Calculated properties

orthorhombic SnGaPt2 (Pnma, #62) by r²SCAN -> electrons per atom (filled shells, Pt 5d) 9.0, band centre from the Fermi level (filled shells, Pt 5d) -3.78 eV, electrons per atom (filled shells, Ga 4s) 1.3, band centre from the Fermi level (filled shells, Ga 4s) -6.85 eV, electrons per atom (filled shells, Ga 4p) 2.1, band centre from the Fermi level (filled shells, Ga 4p) -4.10 eV
C16H19NO (P-1) by r2SCAN+rVV10 -> electrons per atom (filled shells, C 2p) 2.9, band centre from the valence band top (filled shells, C 2p) -4.91 eV, electrons per atom (filled shells, H 1s) 0.7, band centre from the valence band top (filled shells, H 1s) -5.49 eV, electrons per atom (filled shells, O 2p) 4.7, band centre from the valence band top (filled shells, O 2p) -3.29 eV